{"compound": "RP-phase Sr2TiO4", "system": "(001) epilayer with 0% biaxial strain, sp. gr. I4/mmm", "method": "DFT-PBEsol", "remark": "not checked against measurements", "strain energy relative to the stress-free cell [meV per formula unit]": 0.0, "mean in-plane stress (positive if tensile) [GPa]": 0.0}
{"compound": "GdScO3 in its perovskite form", "system": "Pnma phase, (001) film biaxially strained by 0%", "method": "r²SCAN+rVV10", "remark": "not checked against measurements; functionals give different space groups", "strain energy relative to the stress-free cell [meV per formula unit]": 0.2, "mean in-plane stress (positive if tensile) [GPa]": -0.1}